First-principles data

adsorbed ZrCl4 on unpassivated Si(100) with a p(2×2) buckled-dimer reconstruction, coverage 0.85 per nm², reacted: split into ZrCl2 (on Si) and 2 × Cl (on Si), 2 Zr-Cl bonds opened by HSE06-D3//r2SCAN+rVV10 (remark: the same calculation in r2SCAN+rVV10 missed its lab check; other products may be lower) -> adsorption energy of the reacted state relative to the gas-phase molecule (negative if exothermic) -2.81 eV
SiMeCl3 adsorbed on amorphous Al2O3 with 7.2 OH per nm², coverage 0.90 per nm², reacted: split into SiCH3Cl2 (on O) and Cl (unbound), 1 Si-Cl bond opened by ωB97M-V//r2SCAN+rVV10 (remark: not checked against measurements; one small patch, and a learned potential made the glass; the surface is metastable, as it has a lower form; other products may be lower) -> adsorption energy of the reacted state relative to the gas-phase molecule (negative if exothermic) -1.94 eV
WOCl4 adsorbate on a clean TiO2(101) substrate (anatase phase), coverage 0.86 per nm², reacted: split into WOCl3 (on O and Ti) and Cl (on Ti), 1 W-Cl bond opened by HSE06-D3//r2SCAN+rVV10 (remark: not checked against measurements; other products may be lower) -> adsorption energy of the reacted state relative to the gas-phase molecule (negative if exothermic) -2.08 eV
Cl2 adsorbed on Mo(110), with half a layer of O in threefold hollows (2×1), coverage 0.89 per nm², reacted: split into 2 × Cl (on Mo), 1 Cl-Cl bond opened by rev-vdW-DF2 (remark: not checked against measurements) -> adsorption energy of the reacted state relative to the gas-phase molecule (negative if exothermic) -4.92 eV
SiF2 on β-Si3N4(0001) with surface coverages of 6.0 NH2/nm² and 6.0 NH/nm², coverage 0.67 per nm², reacted: SiNH2F2 (with NH2 from the surface, on Si) by HSE06-D3//r2SCAN+rVV10 (remark: not checked against measurements; other products may be lower) -> adsorption energy of the reacted state relative to the gas-phase molecule (negative if exothermic) -1.95 eV
hexafluorobutadiene adsorbed on α-cristobalite SiO2(101) with 2.4 OSiMe3 and 2.4 OH per nm², coverage 0.61 per nm², reacted: C5H3F6 (with CH3 from the surface, on Si) by rev-vdW-DF2//r2SCAN+rVV10 (remark: not checked against measurements; one of several forms of this termination; other products may be lower) -> adsorption energy of the reacted state relative to the gas-phase molecule (negative if exothermic) -1.23 eV
GaMe3 adsorbed on bare α-MoO3(010), coverage 0.77 per nm², reacted: split into GaCH3 (on O) and C2H6 (unbound), 2 Ga-C bonds opened and 1 C-C bond formed by r2SCAN+rVV10 (remark: not checked against measurements; electrons probably enter the slab's conduction band, so it's sensitive to the cell and method; other products may be lower) -> adsorption energy of the reacted state relative to the gas-phase molecule (negative if exothermic) -2.10 eV
trisilylamine adsorbed on Ru(0001), with a quarter layer of O in hcp hollows (2×2), coverage 0.99 per nm², reacted: split into Si3NH4 (on O and Ru) and 5 × H (on Ru), 5 Si-H bonds opened by rev-vdW-DF2 (remark: not checked against measurements; other products may be lower) -> adsorption energy of the reacted state relative to the gas-phase molecule (negative if exothermic) -4.99 eV